formula	theory	remark	result
orthorhombic SiSe2(010)/cubic AlAs(110) interface	r2SCAN+rVV10	-	separation work 0.156 J/m^2; shortest nearest-neighbor distance across the interface 3.52 Å; potential step due to the interface dipole -0.123 eV
face-centered cubic Ag(100)/cubic V3Ge(100) interface	r2SCAN+rVV10	-	separation work 2.50 J/m^2; shortest nearest-neighbor distance across the interface 2.56 Å; CPD 0.605 eV
C2/c Li3TaO4(001) on Fm-3m MgS(100)	r2SCAN+rVV10	-	separation work 0.682 J/m^2; shortest nearest-neighbor distance across the interface 2.02 Å; potential step due to the interface dipole -0.553 eV
P-3m1 La2O3(0001) on Fm-3m CaF2(111)	r2SCAN+rVV10	-	separation work 1.34 J/m^2; shortest nearest-neighbor distance across the interface 2.47 Å; potential step due to the interface dipole -0.500 eV
Cmcm Fe3Al2Si4(010) on Fm-3m Cu(110)	r2SCAN+rVV10	-	separation work 3.83 J/m^2; shortest nearest-neighbor distance across the interface 2.44 Å; CPD -0.380 eV
hexagonal Cd(10-10)/rhombohedral B13C2(01-15) interface	r2SCAN+rVV10	-	separation work 2.04 J/m^2; shortest nearest-neighbor distance across the interface 2.26 Å; CPD -1.35 eV
Fm-3m Pt(100) on Pm-3m YPd3(100), fit 4	r2SCAN+rVV10	-	separation work 4.83 J/m^2; shortest nearest-neighbor distance across the interface 2.88 Å; CPD 2.09 eV
cubic ZrO2(111)/hexagonal GaS(0001) interface, coincidence cell 2	r2SCAN+rVV10	-	separation work 0.278 J/m^2; shortest nearest-neighbor distance across the interface 3.06 Å; potential step due to the interface dipole -0.00714 eV
fluorite-type NiSi2(111)/chalcopyrite-type CuPN2(110) interface	r2SCAN+rVV10	this method failed a lab check: work of separation	separation work 2.10 J/m^2
I4/m Hf5Te4(100) on Fm-3m CaF2(110)	r2SCAN+rVV10	this method failed a lab check: work of separation	separation work 0.417 J/m^2
F-43m InP(110) on F-43m LiAlGe(110)	r2SCAN+rVV10	-	separation work 1.86 J/m^2; shortest nearest-neighbor distance across the interface 2.42 Å; potential step due to the interface dipole 0.473 eV
cubic SnTe(111)/hexagonal WSe2(0001) interface	r2SCAN+rVV10	-	separation work 0.272 J/m^2; shortest nearest-neighbor distance across the interface 3.34 Å; potential step due to the interface dipole -0.0549 eV